DFT results

Ti2Co3Ni2Al3 (space group P4mm, #99) by r2SCAN -> formation energy -0.5 eV per atom
Ag2ZnSiS2Se2 (space group C2, #5) by r2SCAN -> formation energy -0.5 eV per atom
MgCdSTe (space group Amm2, #38) by vdW-DF-cx (remark: doubtful: it includes the strain energy of another functional's geometry) -> formation energy -0.8 eV per atom
MgHg5S6 (space group C222, #21) by r2SCAN -> formation energy -0.4 eV per atom
Hf2Co3Ni4 (space group C2/m, #12) by LDA (remark: doubtful: it includes the strain energy of another functional's geometry) -> formation energy -0.5 eV per atom
HfSi6C3Ge4 (space group R3m) by r2SCAN -> formation energy 0.2 eV per atom
C2H6Br5SeTa (space group Cmc21) by r2SCAN+D3(BJ) -> formation energy -0.6 eV per atom
Hf2NbS5Te (space group Cm, #8) by HSE06+D3(BJ) (remark: doubtful: it includes the strain energy of another functional's geometry) -> formation energy -1.5 eV per atom
Bi2AlSbTe6 (space group Pm, #6) by HSE06 (remark: doubtful: it includes the strain energy of another functional's geometry) -> formation energy -0.3 eV per atom
SnMo3S2Te6 (space group P3m1, #156) by r2SCAN (remark: doubtful: it includes the strain energy of another functional's geometry) -> formation energy -0.3 eV per atom
Sr2ZnGeN (space group P21/m, #11) by r2SCAN -> formation energy -0.7 eV per atom
Co2PtIr2Al3 (space group Pmm2) by MACE-MPA-0 (machine-learned potential) -> formation energy -0.5 eV per atom
Mg2Cd2S2TeSe (space group P4/mmm, #123) by HSE06 -> formation energy -0.9 eV per atom
Sn5SSe3Te (space group I4mm, #107) by SOGGA11 -> formation energy -0.4 eV per atom
C22H24O4 (space group P-1) by SevenNet-l3i5+D3(BJ) (machine-learned potential) -> formation energy -0.2 eV per atom
Sc3Zn2In (space group P4/mmm, #123) by LDA (remark: doubtful: it includes the strain energy of another functional's geometry) -> formation energy -0.5 eV per atom
Pd2AgCu3 (space group I4/mmm, #139), I4/mmm-ordered, unlike-pair fraction 67% by MACE-MPA-0 (machine-learned potential) -> formation energy -0.1 eV per atom
Pt4Ag3Sn (space group I4/mmm, #139) by LDA (remark: doubtful: it includes the strain energy of another functional's geometry) -> formation energy -0.1 eV per atom
NaAg3HfS4 (space group Ima2, #46) by HSE06 -> formation energy -0.8 eV per atom
NiGaF6 (space group R-3), spins ferromagnetic by LDA (remark: doubtful: it includes the strain energy of another functional's geometry) -> formation energy -2.3 eV per atom
Zr2Ti2Hg (space group Cmmm, #65) by SOGGA -> formation energy -0.1 eV per atom
ordered AlSe0.2S0.8 (space group Immm, #71) by r2SCAN+SOC -> formation energy -0.5 eV per atom
VCd3 (space group Pm-3m, #221) by r2SCAN -> formation energy 0.2 eV per atom
KInSe2 (space group I-42d, #122) by r2SCAN -> formation energy -1.1 eV per atom